Simulation summary

According to scalar-relativistic ωB97M-V, a two-atom system of uncharged Ne and P in free space (lowest electronic state found, spin-unrestricted) (remark: unlike r2SCAN's) has a number of unpaired electrons (nα − nβ) at r = 1.8 Å of 1. According to scalar-relativistic r²SCAN, a two-atom system of uncharged Mg and Hg in free space (lowest electronic state found, spin-unrestricted) has a number of unpaired electrons (nα − nβ) at r = 0.25 Å of 2, a number of unpaired electrons (nα − nβ) at r = 0.3 Å of 0.00, a number of unpaired electrons (nα − nβ) at r = 0.35 Å of 2, a number of unpaired electrons (nα − nβ) at r = 0.4 Å of 2, a number of unpaired electrons (nα − nβ) at r = 0.45 Å of 2 and a number of unpaired electrons (nα − nβ) at r = 0.5 Å of 2. At the scalar-relativistic r²SCAN level, a two-atom system of uncharged K and Ca in free space (lowest electronic state found, spin-unrestricted) shows a number of unpaired electrons (nα − nβ) at r = 0.6 Å of 3, a number of unpaired electrons (nα − nβ) at r = 0.7 Å of 3, a number of unpaired electrons (nα − nβ) at r = 0.8 Å of 5, a number of unpaired electrons (nα − nβ) at r = 0.9 Å of 5, a number of unpaired electrons (nα − nβ) at r = 1 Å of 3 and a number of unpaired electrons (nα − nβ) at r = 1.1 Å of 3. At the scalar-relativistic CCSD(T) level, a two-atom system of uncharged Be and Rb in free space (lowest electronic state found, spin-unrestricted) (remark: unlike r2SCAN's) shows a number of unpaired electrons (nα − nβ) at r = 1.6 Å of 1 and a number of unpaired electrons (nα − nβ) at r = 1.8 Å of 1.